DFT results

surface reaction AlFI2* → AlFI* + I* on the Al-terminated γ-TiAl(110) surface by r2SCAN+rVV10//rev-vdW-DF2 (remark: the same calculation in rev-vdW-DF2 missed its lab check; the slab's lower magnetic state isn't used) -> activation energy (Ea) relative to the adsorbed reactant state 0.21 eV, transition-state energy relative to the gas-phase reactant -2.35 eV
wurtzite AlN in P63mc, vacancy of Al, net spin 2 μB at charge -1 and 1 μB at charge -2 by DFT-r2SCAN (remark: such barriers missed their lab check, and real ones can be far lower) -> Eb (Marcus), hole capture, q = -2 1.06 eV
monoclinic ZrO2 in P21/c, monoclinic, Ru_Zr by DFT-HSE06 -> ZPL position for hole capture by a center of charge -1 2.75 eV, relaxation energy for hole capture in charge state -1 0.83 eV, mean phonon energy ħω for hole capture at q = -1 72 meV, lower-bound Huang-Rhys factor for capture of a hole by the defect with charge -1 11.5, classical energy barrier for hole capture by multiphonon emission at charge -1 1.11 eV, free-to-bound emission peak (radiative hole capture, initial q = -1) 1.92 eV
H-terminated Si(001)-(2×1) except at the reaction site, reaction PH2* + H* → PH* + H2(g) (elimination from an adsorbed fragment; the group's H leaves with the other site's H, and its P atom bonds to that site) at the two atoms of one dimer (Si-PH2 and Si-H), 2.36 nm² supercell by transition-state theory on HSE06-D3(BJ)//r2SCAN+rVV10 (remark: not checked against measurements; a spin crossing wasn't calculated) -> log k (base 10, s⁻¹), 400 °C -4.0, log k (base 10, s⁻¹), 600 °C 0.2, log k (base 10, s⁻¹), 800 °C 2.9, log k (base 10, s⁻¹), 1000 °C 4.7
amorphous Si3N4 surface with 4.3 NH2 nm⁻² and 4.3 NH nm⁻², tetrakis(dimethylamido)hafnium adsorbed on a full inhibitor layer of butanal (bound by butanal → C4H8O*; 0.9 per nm²), surface cell area 1.16 nm² by HSE06-D3(BJ)//r2SCAN+rVV10 (remark: not checked against measurements; one patch of a glass that a learned potential made; the slab has a lower form) -> energy of molecular adsorption, with negative values meaning bound -1.21 eV
wurtzite ZnO with Na on 4.17% of the cation sites and compensating vacancies on 2.08% of the O sites, stress-free, one quasi-random Zn46Na2O47 cell by r2SCAN+rVV10 -> average effective coordination number of Zn 3.9, mean bond length at Zn sites 1.962 Å, average effective coordination number of Na 3.5, mean bond length at Na sites 2.188 Å, average effective coordination number of O 3.9, mean bond length at O sites 1.966 Å
clean tungsten (110) surface, reaction MoCp2H2 → C10H11Mo* + H* (by C-H scission; MoCp2H2 = bis(cyclopentadienyl)dihydridomolybdenum) at a full inhibitor layer of acetic acid (bound by AcOH → C2H3O2* + ½ H2; 7.4 per nm²), less one molecule per cell,, surface cell area 1.48 nm² by optB88-vdW//r2SCAN+rVV10 (remark: not checked against measurements; a product has no bond to the surface, and might desorb) -> reaction energy from the separated reactants to the adsorbed products 1.18 eV
low-density amorphous InGaZnO4 (5.24 g/cm³), In atom (bonded to 5 O at 2.06 to 2.27 Å), defect-free, melt-quenched sample 8 by LAK on r2SCAN geometries (remark: such values missed their lab check, which had only other elements; a learned potential made the glass) -> C_Q(¹¹⁵In) -187 MHz
F_O in amorphous In-Ga-Zn-O (In:Ga:Zn = 1:3:2), first coordination shell of the O site before defect formation: Ga 1.79 Å, Zn 1.94 Å, Zn 2.10 Å, In 2.41 Å by DD-PBE0 (remark: a learned potential made the glass; not checked against measurements; one site in one model; the ion has left its site, so it's more like an interstitial near a neutral vacancy) -> (+1/-1) transition level below the conduction band 0.13 eV
reaction TaO(OH)2-OTaO(OH)2 + HO2⁻ (aq, Ta-O cleavage, anion O-O bond kept, Ta2O5 cluster model), explicit solvation by 3 further H2O, 1 mol dm⁻³ etchant, mechanism in which the metal first coordinates the new ligand by ωB97M-V/SMD//B3LYP-D4 (remark: this method missed its lab check; includes the metal's uptake of water; the metal may hold too few waters; forms with a further bridge, which can be much lower, were left out) -> electronic energy of the third intermediate relative to the separated reactants (with the bond whole and a new group other than water on the metal) -224.5 kJ/mol, electronic energy ΔE of the product complex referenced to the free reactants -160.3 kJ mol⁻¹
a-Al2O3 (7.2 OH/nm²), reaction HCOOH → CHO2* + H*, lateral cell area 1.11 nm², under 10 Pa of gas by transition-state theory on optB88-vdW//r2SCAN+rVV10 (remark: r2SCAN+rVV10 missed its lab check on sticking probabilities; includes a surface proton's move; no saddle was found; one patch of a glass that a learned potential made; the product can fall back, so it assumes a further step that takes 1 s; the slab has a lower form) -> log10 of the site-normalised net rate (s⁻¹) at 150 °C, parallel reactions not considered 2.0, log10 of the site-normalised net rate (s⁻¹) at 250 °C, parallel reactions not considered -1.0, log10 of the site-normalised net rate (s⁻¹) at 350 °C, parallel reactions not considered -3.0, log10 of the site-normalised net rate (s⁻¹) at 450 °C, parallel reactions not considered -4.5
shorted FeCAP made of (001)-oriented Pca21 Hf0.5Zr0.5O2 and Mo(110) electrodes, 8 cation planes thick, ordered alloy, bcc Mo strained to fit the film, abrupt single-domain model, polarization counted from cubic fluorite, with 1/2 O removed for each outermost cation at its top interface, polarized toward the top interface, at the interface that the polarization points toward by r2SCAN+rVV10 (remark: not checked against measurements; the film reconstructed here) -> number of contacts from film O to electrode Mo, normalized by interface area 6.3 per nm², d_min(O_film–Mo_electrode) 2.18 Å, mean contact distance d(O_film–Mo_electrode) 2.21 Å, number of contacts from film Zr to electrode Mo, normalized by interface area 16.4 per nm², d_min(Zr_film–Mo_electrode) 2.65 Å, mean contact distance d(Zr_film–Mo_electrode) 3.20 Å
gaseous WHF2, name: difluorohydridotungsten by PBE0-D3(BJ)//ωB97X-D3(BJ) (remark: a ground state's spin is unsure) -> electronic spin-state splitting E_doublet − E_quartet 0.26 eV
gas-phase reaction ZnFCl → ZnCl + F by PBE0-D3(BJ) -> BDE_298 486.0 kJ mol⁻¹, reaction entropy change at 298 K, 1 bar 134 J/(mol K)
NaTl-type ZnLi in Fd-3m, cubic, r²SCAN geometry by PBEsol + Boltzmann transport with a constant mean free path (remark: not checked against measurements) -> transverse orbital magnetoresistance Δρ/ρ at Bλ = 100 T nm (averaged over three axes) 0.43 %, transverse orbital magnetoresistance Δρ/ρ at Bλ = 1000 T nm (averaged over three axes) 17 %, orbital contribution to the longitudinal magnetoresistance at Bλ = 100 T nm, averaged over x, y and z 0.29 %, orbital contribution to the longitudinal magnetoresistance at Bλ = 1000 T nm, averaged over x, y and z 9.0 %
the reaction Al(CH3)3* + RhF6* → Al(CH3)3F* + RhF5* on Rh(111) by r2SCAN+rVV10//rev-vdW-DF2 (remark: this method puts whole depositions too far uphill; the energy of spin polarization is rev-vdW-DF2's; a bond is so stretched that an adsorbate may be little more than its pieces; a pose with a barely broken bond is lower; the slab's lower magnetic state isn't used) -> reaction energy with each species adsorbed separately -1.53 eV
wurtzite-structure GaN containing 8.33 at.% beryllium and 8.33 at.% tin relative to total cations, fully relaxed, single Ga40Be4Sn4N48 SQS by r2SCAN+rVV10 (remark: not checked against measurements) -> longitudinal wave velocity along the c axis at constant electric displacement 7.97 km s⁻¹
the Si vacancy on Si-terminated MnP-type IrSi(011), ideal cut, lowest-energy termination by r2SCAN + transition-state theory with r2SCAN vibrations (remark: this method missed its lab check on pure metals' adatoms; the perfect crystal would probably distort at 0 K; the crystal distorts easily, so it may depend on the cell; may not be converged with the cell's size) -> log10 surface mass diffusivity δD [cm³/s], stoichiometric crystal, across [100], 100 °C -45.2, log10 surface mass diffusivity δD [cm³/s], stoichiometric crystal, across [100], 300 °C -32.8, log10 surface mass diffusivity δD [cm³/s], stoichiometric crystal, across [100], 400 °C -29.4
clean ruthenium (0001) surface, reaction Ru(EtCp)(NC4H4) → C11H12NRu* + H* (by C-H scission; Ru(EtCp)(NC4H4) = (ethylcyclopentadienyl)(pyrrolyl)ruthenium) at a full inhibitor layer of acetylacetone (enol) (bound by Hacac → C5H7O2* + ½ H2; 2.5 per nm²), lateral cell area 1.57 nm², under 10 Pa of gas by transition-state theory on r2SCAN+rVV10 (remark: not checked against measurements; a spectator ligand has slipped on or left its metal; an unconfirmed saddle; assumes that the H is carried off; other bonds change too; the inhibitors move aside, over an unknown barrier; the top may be a constrained point on the way into the layer; with estimated vibrations) -> log10 of the site-normalised net rate (s⁻¹) at 150 °C, parallel reactions not considered -14.3, log10 of the site-normalised net rate (s⁻¹) at 250 °C, parallel reactions not considered -11.9, log10 of the site-normalised net rate (s⁻¹) at 350 °C, parallel reactions not considered -10.2
diamond (C), Ni_C, q = +1, S = 1/2, n_def = 1 × 10²⁰ cm⁻³, no scattering by free electrons or holes by HSE06 (partly with r2SCAN force constants) + T-matrix and Boltzmann transport (remark: the same calculation in r2SCAN missed its lab check on dopants that give free carriers; leaves out scattering by the defect's spin or reorientation; rough, as its spin state depends on the k-points; rough, as a distortion around the defect is nearly unstable) -> lattice contribution to thermal conductivity at 300 K including boundary scattering with Lb = 20 nm 61.2 W m-1 K-1, lattice contribution to thermal conductivity at 300 K including boundary scattering with Lb = 100 nm 154 W m-1 K-1, lattice contribution to thermal conductivity at 300 K including boundary scattering with Lb = 1000 nm 258 W m-1 K-1
C at the coincidence interface of Mo(001) with TiN(001), one solute atom per 0.79 nm², matched at 8:9 surface cells, rotated by 45°, TiN strained by -0.7% and -0.7% by DFT-PBEsol (remark: the same calculation in r2SCAN missed its lab check; an idealized interface, with no sites tried inside the TiN) -> solute-induced change in the work of separation per solute atom in the Rice-Wang model, solute on the Mo side after fracture (negative = embrittling) -0.37 eV
fluorinated (-111) surface of monoclinic HfO2 with 18.3 F atoms per nm², O atom (bonded to H and C; donating an H bond to F, donating an H bond to O) of intact adsorbed hexafluoroacetylacetone (enol), at a coverage of 0.76/nm² by PBEsol ΔSCF on r2SCAN+rVV10 geometries (remark: not checked against measurements; the surface is metastable, as it has a lower form; a bond of the surface opens) -> core-level O 1s binding-energy shift (relative to O bonded to H and C in gaseous Hhfac) 0.07 eV
amorphous oxide with a metal composition of In:Ga:Zn = 1:1:4, O atom (neighbours Ga at 1.84 Å (which has 3 O), Ga at 1.89 Å (4 O), In at 2.14 Å (2 O); 3.08 Å from the defect) at an O vacancy holding one H (charge -1; as H on metal; the missing O was bonded to 1 Ga and 2 Zn; nearest metals Ga at 1.9 Å, Zn at 2.0 Å, Zn at 2.5 Å, Zn at 3.5 Å and Zn at 3.6 Å) by DFT-r2SCAN (remark: not checked against measurements; a learned potential made the glass; metals trap two of the electrons, and in HSE06 such forms are almost never as stable as charge +1; includes a lasting rearrangement of the glass; without the cell's charged background, about 0.2 eV higher per unit of positive charge; with the core hole its sign may differ) -> ΔEB(O 1s, initial state) with respect to the pristine-film O average 0.33 eV, defect-induced initial-state shift in the O 1s binding energy of the same atom 0.44 eV
reaction W(CH3NCH2)(N(CH3)2)* → W(N(CH3)2)* + CH3NCH2* on Si-terminated tetragonal WSi2(112) by harmonic transition-state theory on r2SCAN+rVV10//rev-vdW-DF2 (remark: the same calculation in rev-vdW-DF2 missed its lab check on barriers; the surface itself rearranges; a much lower path may exist; an earlier saddle may be higher) -> lg(k_rev/s⁻¹) at 300 °C, site-normalised, unit coverages 6.3
reaction CH3OH* → CH3* + OH* on Ir(111) precovered with 1.9 (EtCp) per nm², supercell area of 1.61 nm² by r2SCAN+rVV10//rev-vdW-DF2 (remark: the same calculation in rev-vdW-DF2 missed its lab check on clean surfaces' barriers) -> activation energy (Ea) relative to the adsorbed reactant state 1.95 eV, reverse barrier referenced to the products adsorbed separately 2.17 eV, transition-state energy relative to the gas-phase reactant 1.28 eV
wurtzite ZnO, Cu_Zn–H_i, charge +1, spin 1/2, about Cs symmetry, nucleus: O with 4 Zn at 1.97 to 1.98 Å, 5.14 Å from the atom with the most spin by PBEsol on HSE06 geometries -> ¹⁷O hyperfine coupling (Axx + Ayy + Azz)/3 -2.12 MHz, ¹⁷O anisotropic hfi parameter (A∥ − a)/2 -2.01 MHz, oxygen-17 quadrupole coupling constant (QCC) -0.65 MHz, site spin magnetisation (Voronoi-cell integration) 0.012 electrons
monoclinic As2Te3, B_As, Wyckoff position 4i, 6-fold coordinated by Te, average bond length 2.88 Å by DD-RSH-CAM (remark: this charge state isn't settled) -> nearest-neighbour B–Te distance, charge state 0 2.24 Å, B off-site displacement, q = 0 1.10 Å
MeCHO adsorbed on α-cristobalite SiO2(101) with 2.4 OSiMe3 and 2.4 OH per nm², coverage 0.61 per nm², reacted: C3H7O (with CH3 from the surface, on Si) by HSE06-D3//r2SCAN+rVV10 (remark: not checked against measurements; one of several forms of this termination; other products may be lower) -> reaction energy for chemisorption from the gas, with reaction at the surface (negative = exothermic) -1.93 eV
gas-phase dissociative ionization e⁻ + Si(allyl)H3 → SiH3 + allyl⁺ + 2 e⁻ by B2GP-PLYP-D3(BJ)//ωB97X-D3(BJ) (remark: not checked against measurements) -> thermochemical reaction threshold ΔE(0 K) 11.00 eV
second intermediate species in Si–N bond rupture through attack of HF2⁻ on Si(NHSiH3)2F-NHSiH3 (a molecular model of silicon nitride) in aqueous medium, 3 further explicit waters, etchant at 1 mol/L, associative path; at this point: adduct by B3LYP-D4/C-PCM -> interatomic distance r(Si-N) for the bond to the departing group 1.872 Å
TiAl3 in I4/mmm, Pt migration by the vacancy mechanism, on Al's site, paired with a vacancy of Al by PBEsol on r2SCAN geometries (remark: not checked against measurements; the host rearranges differently round the pair and the lone vacancy) -> impurity–vacancy binding energy (positive if attractive) 0.44 eV
Si0.5Ge0.5(100)-(2×1) with H-capped dimers (one H per dimer atom) and adsorbed WOCl4, coverage 0.82 × 10¹⁴ cm⁻², molecular state by r2SCAN+rVV10 (remark: the gap nearly closes, so it's sensitive to the cell and method; one random arrangement of the alloy) -> shortest W(adsorbate)-H(surface) bond length 2.18 Å, largest Δd(W-Cl) on adsorption 0.022 Å, largest Δd(W-O) on adsorption 0.004 Å